Simulation summary

compound	space group	case	method	calculated band gap [eV]
Hf3TaN4	Pmm2	+0.75% uniaxial strain along [100]	DFT-HSE06	0.0
ScO2	P-1	+3% uniaxial strain along [001], other dimensions held	DFT-HSE06	0.0
K4SeSO6	P3m1	-	DFT-HSE06	5.8
Cd₃STe₂	No. 36	-	HISS	2.1